With r2SCAN+rVV10, we obtain for tetragonal Na<sub>4</sub>IrO<sub>4</sub> in No. 87 a density of 4.96 g/cm³, an energy above competing phases of -23 meV/atom and a cohesive energy of 4.07 eV/atom.